Calculated properties

trigonal AuBa6Pd in P-31c by r2SCAN -> field gradient Vzz (Ba) -7.57 ×10²¹ V/m², field gradient's asymmetry (Ba) 0.30, quadrupole coupling size (Ba) 43.2 MHz, highest NQR line (Ba) 21.9 MHz, field gradient Vzz (Pd) 0.49 ×10²¹ V/m², field gradient's asymmetry (Pd) 0.00
rhombohedral Al7Au3Ce in R-3c, Mössbauer signal from 197Au nuclei by r2SCAN -> quadrupole splitting (Au) -0.81 mm/s, field gradient Vzz (Au) -7.10 ×10²¹ V/m²
antipolar orthorhombic O2Zr, Cr_Zr, optimal growth conditions for forming the defect by r²SCAN with HSE06 band edges -> formation energy with Fermi level at valence band top (charge +1) 0.21 eV
orthorhombic O4ScV in Cmcm, Mo_V, optimal growth conditions for forming the defect by r²SCAN with HSE06 band edges (remark: further charges may be stable) -> formation energy with Fermi level in mid gap -0.62 eV
Sc3FePd2 in P4/mmm by r2SCAN -> shear modulus 33.2 GPa, Young's modulus 89.6 GPa, Poisson ratio 0.35, universal anisotropy index 0.51
monoclinic Cd2K3O6Sb in C2/m, Sb_Cd, optimal growth conditions for forming the defect by r²SCAN with HSE06 band edges (remark: further charges may be stable) -> formation energy with Fermi level at valence band top (charge +1) -0.92 eV
tetragonal Au2LaSiZn in I-4m2 by r2SCAN -> quadrupole coupling size (Au) 165 MHz, highest NQR line (Au) 89.7 MHz
triclinic F5K in P-1 by HSE06 -> calculated least direct gap 4.14 eV, calculated band gap with spin-orbit coupling 4.14 eV
P-4m2 InGaP2(100) [zincblende (110)] on Fm-3m PbSe(100) by r²SCAN+rVV10 with HSE06 band edges (remark: this method missed its lab check) -> conduction offset (film less substrate) 1.26 eV
monoclinic Bi7O18Ta3 in C2/m, conduction electrons by HSE06 -> Seebeck coefficient at 900 K (doping 1e+18 per cm³) -686 μV/K, Seebeck coefficient at 900 K (doping 1e+19 per cm³) -488 μV/K, Seebeck coefficient at 900 K (doping 1e+20 per cm³) -294 μV/K, Seebeck coefficient at 900 K (doping 1e+21 per cm³) -117 μV/K
tetragonal Mo5Si3(100) on top of cubic ZnAl2S4(100) by r²SCAN+rVV10 -> interface dipole -1.45 eV
Mg3CrHf2N6 in C2/m by r²SCAN with spin–orbit coupling -> orbital moments (spins along [−0.10 0 1], Cr) -0.027 μB
orthorhombic B2Fe4Sc in Cmmm by r2SCAN -> spin wave stiffness 354 meV Å², exchange stiffness 16 pJ/m
rhombohedral LiNPuS in R-3m by r2SCAN -> site moments (N) -0.25 μB, site moments (S) -0.03 μB
orthorhombic AuInTi4 in Cmmm by r2SCAN -> field gradient Vzz (Au) -30.3 ×10²¹ V/m², field gradient's asymmetry (Au) 0.00, quadrupole coupling size (Au) 401 MHz, highest NQR line (Au) 201 MHz
tetragonal CaGa2PtRh in P4/nmm by r2SCAN -> field gradient Vzz (Pt) -5.67 ×10²¹ V/m², field gradient's asymmetry (Pt) 0.00
tetragonal IrLa5Se4 in I4/mmm, Mössbauer signal from 193Ir nuclei by r²SCAN+rVV10 -> quadrupole splitting (Ir) 6.57 mm/s, field gradient Vzz (Ir) 42.6 ×10²¹ V/m², field gradient's asymmetry (Ir) 0.00
LaCoRhP2 in I-4m2 by r²SCAN with spin–orbit coupling -> magnetic anisotropy constant 0.18 MJ/m³, magnetic anisotropy energy 0.095 meV per magnetic atom
orthorhombic CsO6OsW in Imma by r2SCAN -> field gradient Vzz (Os) -15.4 ×10²¹ V/m², field gradient's asymmetry (Os) 0.14
orthorhombic Ga2Se4Sn in Cccm by HSE06 with spin–orbit coupling -> undoped Seebeck coefficient (900 K) 56 μV/K
Pb5O4(SO4) in P21/c, Mn on Pb's site, site 4e at 0.38 0.06 0.62, in the growth that favours it most by r²SCAN with HSE06 band edges (remark: further charges may be stable) -> formation energy with Fermi level at valence band top (charge +2) -0.96 eV, formation energy with Fermi level at valence band top (charge +1) -0.16 eV, formation energy with Fermi level at valence band top (charge 0) 1.07 eV
NaVO2F2 in P21 by r2SCAN -> rms displacement at 298 K (Na, a) 0.131 Å, rms displacement at 298 K (Na, b) 0.110 Å, rms displacement at 298 K (Na, c) 0.123 Å, rms displacement at 298 K (V, a) 0.088 Å, rms displacement at 298 K (V, b) 0.075 Å, rms displacement at 298 K (V, c) 0.094 Å
rhombohedral FeRh in R-3m by r²SCAN with spin–orbit coupling -> magnetic anisotropy constant 0.92 MJ/m³, magnetic anisotropy energy 0.15 meV per magnetic atom
SrB12H12 in P31c, at 300 K by r2SCAN -> lattice thermal conductivity (a) 1.6 W/(m K), lattice thermal conductivity (b) 1.6 W/(m K), lattice thermal conductivity (c) 2.0 W/(m K)